DFT results

HfZrTi2Si4 (space group Pm, monoclinic), uniaxial [010] strain of +3%, laterally clamped by PBEsol => mean distance to the nearest neighbour 2.556 Å, shortest distance from Si to its first shell of neighbours 2.459 Å, longest distance from Si to its first shell of neighbours 2.848 Å
Ba2RuSnO6 (space group P4/mmm, tetragonal), (001) biaxial strain, ε_∥ = +1%, ε_⊥ = 0 by PBEsol => mean distance to the nearest neighbour 2.187 Å, shortest distance from Sn to its first shell of neighbours 2.026 Å, longest distance from Sn to its first shell of neighbours 2.098 Å
GeTi2O6 (space group C2, monoclinic) by PBEsol => mean distance to the nearest neighbour 1.771 Å, lattice constant a 9.253 Å, mean distance from the Ge site to its 4 nearest neighbours 1.749 Å